Computed values

When KNbO$_2$ (#194) is calculated with HSE06, the ΔH$_f$ is -2.15 eV atom⁻¹.